Computed values

ZnNb4Si (No. 124), silicon-site indium, 1 of 4 replaced by r2SCAN → DOS within ~0.4 eV of E_F 0.665 states/eV per atom
ordered Ba0.5Sr0.5O2 (No. 47) by r2SCAN (remark: doubtful: two programs disagree under PBEsol) → formation energy referenced to the Immm phases of SrO2 and BaO2 33.75 meV atom⁻¹
AlAgGeSe4 (No. 82), neutral germanium vacancy, 35-site supercell by evGW@r2SCAN → computed widest band gap in the vicinity of the Fermi level 2.734 eV, computed HOMO-LUMO energy gap ΔE_HL 2.734 eV [experiment: undoped AlAgGeSe4 (phase not stated): optical gap 2.02 eV (298 K)]
CuMg2As2O8 (No. 2), neutral helium at an interstitial site, 26-site supercell by r2SCAN → net spin magnetisation per cell 2 μ_B, maximum site-projected spin moment 0.701 μ_B
PtTe2 (P-3m1), B substituting for Pt, 1 in 18 by r2SCAN+SOC (remark: doubtful: it includes the strain energy of another functional's geometry) → substitution energy 2.95 eV
GaIn4ScN6 (No. 8), neutral antisite scandium on the indium sublattice (site 3 of 4), 36-site supercell by DD-PBE0 → computed widest band gap in the vicinity of the Fermi level 1.794 eV, computed HOMO-LUMO energy gap ΔE_HL 1.794 eV
YAsTe (No. 129) by r2SCAN+SOC → DOS within ~0.4 eV of E_F 0.308 states/eV per atom
LiNbO3 (Pm), N substituting for O (2-fold site), 1 in 18 by AM05 (remark: doubtful: it includes the strain energy of another functional's geometry) → substitution energy 5.05 eV
MgTe (No. 166), neutral fluorine at an interstitial site, supercell of 28 atoms, under magnesium-rich conditions by r2SCAN+rVV10 (remark: doubtful: it includes the strain energy of another functional's geometry) → formation energy -3.08 eV
SnSi6C (No. 8) by HSE06 → computed band gap 0.00 eV
Ga2Pt2FeMnTi2 (No. 115), platinum-site silver (site 2 of 2), 1 of 8 replaced by PBEsol → substitution energy 2.36 eV
CuPtSrAs2 (No. 129), (100) face, t_film = 6.5 Å by r2SCAN → DOS within ~0.2 eV of E_F 0.549 states/eV per atom